According to r2SCAN meta-GGA, the 193Ir Mössbauer spectrum of NiIr2O6 (P321) has a mean isomer shift against Ir metal of -0.60 mm/s. According to r2SCAN meta-GGA, the 193Ir Mössbauer spectrum of V2Rh3Ir3 (Pm) has a mean isomer shift against Ir metal of 1.00 mm/s. According to r2SCAN meta-GGA, the 193Ir Mössbauer effect in Sc₅Ir₄Al (P4/mmm) has a mean isomer shift against Ir metal of 1.15 mm/s. According to r2SCAN meta-GGA, the 193Ir Mössbauer spectrum of Ba4Ir3Ag (Pm) has a mean isomer shift against Ir metal of 2.26 mm/s. According to r2SCAN meta-GGA, the 193Ir Mössbauer effect in Sc₆Ir₅Sn (Immm) has a mean isomer shift against Ir metal of 1.13 mm/s. At the r2SCAN meta-GGA level, the 193Ir Mössbauer effect in Ca₃Ir₃Zn (Cmcm) shows a mean isomer shift against Ir metal of 1.91 mm/s. At the r2SCAN+rVV10 level, the 193Ir Mössbauer effect in Td-niobium iridium tetratelluride (Pmn2₁) shows a mean isomer shift against Ir metal of -0.61 mm/s. At the r2SCAN meta-GGA level, the 193Ir Mössbauer effect in Ti₂CrNiIr₂Al₂ (P4̄m2) shows a mean isomer shift against Ir metal of 1.05 mm/s. At the r2SCAN meta-GGA level, the 193Ir Mössbauer effect in Ir₄SnSi₃ (Pm) shows a mean isomer shift against Ir metal of -0.31 mm/s. At the r2SCAN meta-GGA level, the 193Ir Mössbauer effect in Ir₅ZnAl₄ (P4/mmm) shows a mean isomer shift against Ir metal of -0.60 mm/s. At the r2SCAN meta-GGA level, the 193Ir Mössbauer effect in Zr₂Ir₃In₂ (R3̄m) shows a mean isomer shift against Ir metal of 0.46 mm/s. According to r2SCAN meta-GGA, the 193Ir Mössbauer effect in Sc₃Ir₅Si₂ (P4/mbm) has a mean isomer shift against Ir metal of 0.32 mm/s.